Q: What does HSE06-D3(BJ)//r2SCAN+rVV10 give for the reaction Mn(CO)* + 2 Cl* → Mn vacancy + MnCl2(CO)(g) at a top Mn atom (originally bonded to 5 Cl) on (10-14)-oriented MnCl2 surface (A = 1.58 nm² per surface cell) (remark: not checked against measurements)?
A: The desorption energy (E_des) of the etch product is 3.04 eV.

Q: What does DFT-r2SCAN give for an O atom (bonded to 2 In and 1 Ga at 1.85 to 2.09 Å) in a-In–Ga–Zn–O with cation ratio In:Ga:Zn = 2:1:1 (pristine, quenched model 7) (remark: such values missed their lab check; a learned potential made the glass)?
A: The ¹⁷O QCC (C_Q) is 4.65 MHz and the EFG asymmetry parameter η is 0.28.

Q: What does rev-vdW-DF2//r2SCAN+rVV10 give for the reaction HfBr2* + 2 F* → Hf vacancy + HfF2Br2(g) at a top Hf atom (originally bonded to 6 F) on amorphous HfF4 (1.39 nm² cell) (remark: not checked against measurements; one site of one small amorphous model)?
A: The desorption energy (E_des) of the etch product is 2.15 eV.

Task: estimate the harmonic transition-state theory on r2SCAN+rVV10//rev-vdW-DF2 result for CCHCH(C)O(ads) → CCHCHO(ads) + C(ads) on Ru(0001) (remark: the same calculation in rev-vdW-DF2 missed its lab check on barriers).
Answer: log10 of the forward rate constant in s⁻¹ at 200 °C 6.3, log10 of the forward rate constant in s⁻¹ at 300 °C 7.6, log10 of the forward rate constant in s⁻¹ at 400 °C 8.5 and log10 of the reverse rate constant in s⁻¹ at 300 °C, per site at unit coverages -0.6

Task: estimate the optB88-vdW//r2SCAN+rVV10 result for the reaction Mo(C6H6)2 → C12H11Mo* + H* (by C-H scission) at a full inhibitor layer of (dimethylamino)trimethylsilane (bound by SiMe3(NMe2) → SiC5H14N* + ½ H2; 2.0 per nm²) on bare Mo(110) (1.54 nm² cell) (remark: not checked against measurements; an unconfirmed saddle; the inhibitors move aside, over an unknown barrier).
Answer: activation barrier relative to the adsorbed state 1.30 eV

Q: What does r2SCAN+rVV10//rev-vdW-DF2 give for SiIN(C(CH3)(NCH(CH3)2))(CH(CH3)2) on a NiSi(111) surface with Ni and Si atoms in its terminating layer (remark: the same calculation in rev-vdW-DF2 missed its lab check; the surface itself rearranges)?
A: The formation energy relative to CH4(g), NH3(g), SiH4(g), HI(g) and H2(g) is 3.99 eV.

Q: What does a collision-limit estimate on r2SCAN-D4//PBE0-D3(BJ) give for the gas-phase reaction SiF3(NHtBu) → SiF3 + NHtBu (remark: not checked against measurements)?
A: The log10 of the upper-bound first-order rate constant (s⁻¹) in the high-pressure limit at 200 °C is -29.3, the log10 of the upper-bound first-order rate constant (s⁻¹) in the high-pressure limit at 300 °C is -20.7 and the log10 of the upper-bound first-order rate constant (s⁻¹) in the high-pressure limit at 400 °C is -14.7.

Q: What does PBEsol (partly with r2SCAN force constants) + T-matrix and Boltzmann transport give for a Ni dopant on a Ge site in zinc-blende Ge0.5Si0.5 (ordered host, defect in charge state 0) (remark: the same calculation in r2SCAN missed its lab check; rough, as it's largely extrapolated to long waves; rough, as its electronic state depends on the k-points; the real, disordered material conducts heat much less well; the force constants are rough)?
A: The lattice thermal conductivity at 300 K for a defect concentration of 1 × 10²¹ cm⁻³ is 7.31 W/m·K.

Task: estimate the binary-encounter-Bethe (BEB) theory on Hartree-Fock orbitals with an ωB97M-V threshold result for gaseous SiClBrI (name: bromochloroiodosilyl radical) (remark: not checked against measurements).
Answer: ionization rate constant Kiz for Maxwellian electrons at Te = 2 eV 5.5e-16 m³/s, ionization rate constant Kiz for Maxwellian electrons at Te = 3 eV 4.2e-15 m³/s, ionization rate constant Kiz for Maxwellian electrons at Te = 5 eV 2.5e-14 m³/s and ionization rate constant Kiz for Maxwellian electrons at Te = 10 eV 1.2e-13 m³/s

Task: estimate the ωB97M-V//r2SCAN+rVV10 result for the reaction Hf(acac)4* → Hf vacancy + Hf(acac)4(g) at a top Hf atom (originally bonded to 6 F) on HfF4(100) (1.52 nm² cell) (remark: not checked against measurements; a state may be metastable; crowded by its periodic images).
Answer: desorption energy (E_des) of the etch product 3.89 eV

Task: estimate the DFT-PBEsol result for perovskite GdScO3 ((001) film at +2% biaxial strain, space group P21/m) (remark: not checked against measurements; 4f levels left out).
Answer: calculated energy gap 4.47 eV

Task: estimate the DFT-r2SCAN result for Ti47N33O20 (amorphous) (NM calculation) (remark: not checked against measurements; a learned potential made the glass).
Answer: volumetric mass density 4.66 g/cm3 and density of states at the Fermi level 0.39 states/(eV atom)

Task: estimate the HSE06 on r2SCAN geometries result for a Zn atom (bonded to 4 O; 3.15 Å from the defect) at interstitial H (charge +1; as a hydroxyl; nearest metals Zn at 2.3 Å, Zn at 2.4 Å, Zn at 2.5 Å, Zn at 2.7 Å and Zn at 2.7 Å) in amorphous gallium zinc oxide with an atomic Ga:Zn ratio of 1:5 (remark: such values missed their lab check; a learned potential made the glass; includes a lasting rearrangement of the glass).
Answer: ⁶⁷Zn C_Q 15.7 MHz

Q: What does DFT-r2SCAN give for an O atom (neighbours Ga at 1.86 Å (which has 4 O), Zn at 1.95 Å (4 O), In at 2.19 Å (5 O); H at 1.76 Å; 1.76 Å from the defect) with the most spin in its sphere at an O vacancy holding two H (charge +1; as two H on metals; the missing O was bonded to 2 In, 1 Ga and 1 Zn; nearest metals Ga at 1.7 Å, Zn at 2.0 Å, In at 2.6 Å, In at 2.9 Å and Ga at 3.1 Å) in a-InGaZnO4 at a low density of 5.53 g/cm³ (remark: a learned potential made the glass; the structure isn't a minimum in HSE06; this form is never the stable one in HSE06)?
A: The spin-up minus spin-down s-electron count in the atomic PAW sphere is 0.014 electrons and the p-orbital spin population in the atom's PAW sphere is 0.241 electrons.

Q: What does rev-vdW-DF2 give for CF on unpassivated, bare Co(0001) (1.19 intact molecules per nm²)?
A: The shortest C_ads–Co_surf bond distance is 1.87 angstrom.

Task: estimate the HSE06 ΔSCF on r2SCAN+rVV10 geometries result for a C atom (bonded to 3 C and Ru; one of 2 alike) of intact adsorbed Ru(EtCp)2 on clean (-111) face of HfO2 in the monoclinic phase (adsorption density 0.76 nm⁻²) (remark: its lab check passed, but had no case like this).
Answer: C 1s BE (vs. E_vac of the adsorbate-free surface, one-point calibration to experiment) 290.24 eV

Task: estimate the DFT-PBEsol result for polar orthorhombic Hf0.5Zr0.5O2 (space group 29) with cation-site La at 6.25% and compensating O vacancies on 1.56% of the O sublattice (single-domain (111) epitaxial film at 0% in-plane biaxial strain, single Hf15Zr15La2O63 SQS, 1 ∥ long axis, 3 ∥ polarization defined relative to the fluorite phase) (remark: not checked against measurements).
Answer: effective piezoelectric coefficient d33,f of a clamped film along the film normal -3.22 pm/V

Task: estimate the PBEsol (partly with r2SCAN force constants) + T-matrix result for a Sn dopant on a P site in c-BP (charge state -1) (remark: not checked against measurements).
Answer: resonant frequency of phonon–defect scattering 4.1 THz

Q: What does r2SCAN+rVV10 give for silicon-doped tetragonal-phase HfO2 (P42/nmc), doping level 6.25% of cation sites (epitaxially strained to the (001) plane of the polar phase at -2% biaxial strain, in its own lowest-energy orientation, single Hf30Si2O64 SQS) (remark: not checked against measurements; the tetragonal cell is distorted, and is tetragonal only on average)?
A: The shortest pseudocubic lattice parameter is 4.888 angstrom, the middle pseudocubic lattice parameter is 5.165 angstrom and the longest cell edge in the pseudocubic setting is 5.232 angstrom.

Q: What does r2SCAN+rVV10 give for Pt interstitial inside the layer of free-standing monolayer 1T-PtS2 (remark: the same atoms are lower as another defect; not checked against measurements)?
A: The binding energy of the free neutral atom to the sheet (positive if bound) is 3.20 eV.

Task: estimate the CCSD(T)//PBE0-D3(BJ) result for the gas-phase reaction GaMe2(GeH3) → GaMe2 + GeH3 (remark: not checked against measurements).
Answer: BDE_298 287.4 kJ/mol

Task: estimate the r2SCAN + T-matrix and Boltzmann transport result for Be on Zn's site in zinc-blende ZnSe [F-43m] (neutral, 1e20 defects/cm³) (remark: this method missed its lab check; a lower structure may have been missed; this charge state may not be the stable one).
Answer: phonon thermal conductivity degradation (T = 300 K) 15 % and defect-induced thermal resistivity at 300 K 9.4 m K/kW

Q: What does ωB97M-V/SMD//B3LYP-D4 give for the aqueous reaction H3PO4 + SiF2(OH)(NHSiH3) → SiH3(NH2) + SiF2(OH)(OP(O)(OH)2) (undissociated molecules at 1 mol/L in pure water, no explicit solvent) (remark: checked against only a few measurements)?
A: The Gibbs free energy of reaction at 25 °C is -10.6 kJ/mol and the electronic energy of reaction is -14.5 kJ/mol.

Task: estimate the r2SCAN-D4//PBE0-D3(BJ) result for the gas-phase reaction CH3CH(CH3)NC(CH3)NC(CH3)CH3 → CH3CH(CH3)NCCH2 + CH3C(CH3)NH (remark: not checked against measurements).
Answer: enthalpy change for the reaction at 298 K 128.1 kJ/mol